{"compound": "Ba₃Pb₂Si₂", "space_group": "Immm, #71", "method": "PET-OMat-S (machine-learned potential)", "remark": "without LO-TO splitting", "highest zone-center phonon frequency [cm-1]": 348}
{"compound": "C14H10N2", "space_group": "P21/c", "system": "at 1 GPa", "method": "r2SCAN+D3(BJ)", "remark": "without LO-TO splitting", "highest zone-center phonon frequency [cm-1]": 3570}
{"compound": "Lu₃NbO₇", "space_group": "Pnma, #62", "system": "at the lattice parameters of La₃NbO₇", "method": "DFT (PBEsol)", "remark": "without LO-TO splitting", "highest zone-center phonon frequency [cm-1]": 843}
{"compound": "NaCrSe₂", "space_group": "P3̄m1, #164", "method": "PET-OMat-S (machine-learned potential)", "remark": "without LO-TO splitting", "highest zone-center phonon frequency [cm-1]": 257}
{"compound": "ScMn₂In₄", "space_group": "I4/mmm, #139", "method": "hybrid DFT (HSE06)", "remark": "without LO-TO splitting", "highest zone-center phonon frequency [cm-1]": 208}
{"compound": "PbSnS₃", "space_group": "Cmcm, #63", "method": "DFT (PBEsol)", "remark": "without LO-TO splitting", "highest zone-center phonon frequency [cm-1]": 315}
{"compound": "TiMoVO₆", "space_group": "P3̄1c, #163", "method": "MACE-MPA-0 (machine-learned potential)", "remark": "without LO-TO splitting", "highest zone-center phonon frequency [cm-1]": 623}
{"compound": "C₈H₆N₂S₆", "space_group": "P2₁/c, #14", "system": "0.5 GPa", "method": "PET-OMat-S+D3(BJ) (machine-learned potential)", "remark": "without LO-TO splitting", "highest zone-center phonon frequency [cm-1]": 3099}
{"compound": "Hf₅Ni₃", "space_group": "P4/mmm, #123", "method": "SevenNet-0 (machine-learned potential)", "remark": "without LO-TO splitting", "highest zone-center phonon frequency [cm-1]": 129}
{"compound": "V₂PdAg", "space_group": "P4/mmm, #123", "method": "HSEsol", "remark": "without LO-TO splitting", "highest zone-center phonon frequency [cm-1]": 251}
{"compound": "Fe₂Co₃Al", "space_group": "C2/m, #12", "method": "PET-OMat-S (machine-learned potential)", "remark": "without LO-TO splitting", "highest zone-center phonon frequency [cm-1]": 364}
{"compound": "Pb₄Si₇C", "space_group": "P3m1, #156", "method": "PET-MAD-S 1.6 (machine-learned potential)", "remark": "without LO-TO splitting", "highest zone-center phonon frequency [cm-1]": 487}
{"compound": "Ti₃V₂N₄", "space_group": "C2/m, #12", "method": "PET-MAD-S 1.6 (machine-learned potential)", "remark": "without LO-TO splitting", "highest zone-center phonon frequency [cm-1]": 667}
{"compound": "Pd₃Ag₂Sb", "space_group": "Cmmm, #65", "method": "PET-OMat-S (machine-learned potential)", "remark": "without LO-TO splitting", "highest zone-center phonon frequency [cm-1]": 169}
{"compound": "SnGeAs2", "space_group": "I-42d", "method": "DFT (PBEsol)", "remark": "without LO-TO splitting", "highest zone-center phonon frequency [cm-1]": 247}
{"compound": "C₉H₅N", "space_group": "P1̄, #2", "system": "1.5 GPa", "method": "PET-OMat-S+D3(BJ) (machine-learned potential)", "remark": "without LO-TO splitting", "highest zone-center phonon frequency [cm-1]": 3162}
{"compound": "Cd₂PbS₃", "space_group": "P3̄m1, #164", "method": "MACE-MPA-0 (machine-learned potential)", "remark": "without LO-TO splitting", "highest zone-center phonon frequency [cm-1]": 258}
{"compound": "Zn₂CdO₃", "space_group": "Cmc2₁, #36", "method": "SevenNet-0+D3(BJ) (machine-learned potential)", "remark": "without LO-TO splitting", "highest zone-center phonon frequency [cm-1]": 517}
{"compound": "SnZnSeTe", "space_group": "Cc, #9", "method": "PET-OMAD-S (machine-learned potential)", "remark": "without LO-TO splitting", "highest zone-center phonon frequency [cm-1]": 203}
{"compound": "Ti₈P₂Sb₅As", "space_group": "Fmm2, #42", "method": "SevenNet-0 (machine-learned potential)", "remark": "doubtful: it relaxed to a cell whose proportions differ from the given one's by over 8%; without LO-TO splitting", "highest zone-center phonon frequency [cm-1]": 314}
{"compound": "PbCdSe₂", "space_group": "P3m1, #156", "method": "DFT (PBEsol)", "remark": "without LO-TO splitting", "highest zone-center phonon frequency [cm-1]": 180}
{"compound": "Fe₆NiGe", "space_group": "P4/mmm, #123", "method": "PET-OMat-S (machine-learned potential)", "remark": "doubtful: it relaxed to a cell whose proportions differ from the given one's by over 8%; without LO-TO splitting", "highest zone-center phonon frequency [cm-1]": 295}
{"compound": "InB₂NSb₂", "space_group": "P3m1, #156", "method": "DFT-LDA", "remark": "without LO-TO splitting", "highest zone-center phonon frequency [cm-1]": 898}
{"compound": "Zr₁₀MnW", "space_group": "P1̄, #2", "method": "PET-OMat-S (machine-learned potential)", "remark": "without LO-TO splitting", "highest zone-center phonon frequency [cm-1]": 200}